Computed values

Formula  Space group  Case  Method  Remark  ⁹¹Zr dipolar hyperfine term T (A∥ = a$_{iso}$ + 2T) [MHz]
ordered Hf$_{0.5}$Zr$_{0.5}$O$_{2}$  No. 7  Sc–H complex (Sc$_{\mathrm{Hf}}$–H$_{\mathrm{i}}$), polar orthorhombic phase, Hf and Zr in alternate (001) planes, charge -1, spin 1/2, about C1 symmetry, nucleus: Zr with 7 O at 2.06 to 2.30 Å, with the most spin  HSE06  hardly checked against measurements for such a metal; this charge is never the stable one; the orbital term is left out, and may be large; the isotropic part lacks core polarization  -16.8
monoclinic ZrO2  P21/c  Ge on Zr's site next to Ge on Zr's site, charge +1, spin 1/2, about Ci symmetry, nucleus: Zr with 7 O at 2.03 to 2.44 Å, 3.92 Å from the atom with the most spin, mean of 2 alike  PBEsol on HSE06 geometries  the isotropic part lacks core polarization  -0.49
ZrSiO4  I41/amd  Al on Si's site next to a vacancy of O, charge +2, spin 1/2, about C1 symmetry, nucleus: Zr with 8 O at 2.13 to 2.32 Å, 4.73 Å from the atom with the most spin  DD-PBE0 on HSE06 geometries  the isotropic part lacks core polarization  -0.36